Computed values

[transition-state theory on optB88-vdW//r2SCAN+rVV10] H-passivated Si(110) with a single H bonded to every outermost Si atom, reaction GeCl4 → GeCl3* + Cl* (opening one of the surface's Si-Si bonds), 10 Pa gas pressure, 1.25 nm² cell (remark: r2SCAN+rVV10 missed its lab check on sticking probabilities; a lower path may exist; a structure isn't fully relaxed; with estimated vibrations): log10 of the rate constant from the adsorbed state in s⁻¹ at 250 °C = -14.0
[transition-state theory on rev-vdW-DF2//r2SCAN+rVV10] bare W(110) surface, reaction HfCl4 → HfCl3* + Cl* at a full inhibitor layer of butylsilane (bound by SiH3(nBu) → SiC4H11* + ½ H2; 4.7 per nm²), less one molecule per cell,, 10 Pa gas pressure, 1.48 nm² cell (remark: not checked against measurements; from a constrained structure, not a true saddle; the reference layer relaxed to a lower form; the top may be a constrained point on the way into the layer; with estimated vibrations): log10 of the rate constant from the adsorbed state in s⁻¹ at 250 °C = 5.2
[transition-state theory on optB88-vdW//r2SCAN+rVV10] amorphous HfO2 with 6.7×10¹⁴ OH/cm², reaction [C7H5O2]* + HfCl4 → Cl* + [C7H5O2]HfCl3* at a full inhibitor layer of benzoic acid (bound by PhCOOH + OH* → C7H5O2* + H2O; 5.0 per nm²), less one molecule per cell,, 10 Pa gas pressure, 1.19 nm² cell (remark: not checked against measurements; an unconfirmed saddle; one patch of a glass that a learned potential made; with estimated vibrations): log10 of the rate constant from the adsorbed state in s⁻¹ at 250 °C = 7.0
[transition-state theory on rev-vdW-DF2//r2SCAN+rVV10] a-Si3N4 with an areal density of 4.3 per nm² for NH2 and 4.3 per nm² for NH, reaction Ru(tmm)(CO)3 → Ru(tmm)(CO)2* + CO (Ru(tmm)(CO)3 = tricarbonyl(trimethylenemethane)ruthenium) at a full inhibitor layer of octylphosphonic acid (bound by OctPO3H2 + NH2* → PC8H18O3* + NH3; 4.3 per nm²), less one molecule per cell,, 10 Pa gas pressure, 1.16 nm² cell (remark: not checked against measurements; a lower path may exist; a structure isn't fully relaxed; energies may be too low, as the slab itself rearranged; from a constrained structure, not a true saddle; its edge-sharing tetrahedra may be unusually reactive; one patch of a glass that a learned potential made; the reference layer relaxed to a lower form; the slab has a lower form; with estimated vibrations): log10 of the rate constant from the adsorbed state in s⁻¹ at 250 °C = -53.1